First-principles data

adsorbed Sb monomer on TiN(111) precovered with one monolayer of O in the positions of the next N atoms, prior to any reaction with the substrate by GGA-PBEsol (remark: the same calculation in r2SCAN+rVV10 missed its lab check; an idealized termination) -> binding energy relative to the free atom (positive = bound) 1.04 eV